First-principles data

Formula & System & Method & Remark & Average ΔE of reaction per molecule [eV] & Reaction energy for returning the most weakly bound molecule to the layer [eV] \\
\hline
amorphous SiO$_{2}$ with 4.1 OH/nm² & full inhibitor layer of 1-hexene (bound by BuCHCH2 + H* → C6H13*), 1.45 nm² surface unit cell, packing density 3.4 molecules/nm² & rev-vdW-DF2//r2SCAN+rVV10 & r2SCAN+rVV10 missed its lab check on layers' densities and losses; one patch of a glass that a learned potential made; the slab has a lower form; this layer may not form & -0.97 & -0.95 \\
clean Cu(111) surface & full inhibitor layer of p-toluidine (bound by toluidine → C7H8N* + ½ H2), 1.48 nm² surface unit cell, packing density 4.0 molecules/nm² & optB88-vdW//r2SCAN+rVV10 & r2SCAN+rVV10 missed its lab check on layers' densities and losses & -0.44 & -0.74 \\
clean W(110) surface & full inhibitor layer of acetone (bound by acetone → C3H5O* + ½ H2), 1.48 nm² surface unit cell, packing density 4.7 molecules/nm² & RPBE//r2SCAN+rVV10 & r2SCAN+rVV10 missed its lab check on layers' densities and losses & -0.12 & 0.37 \\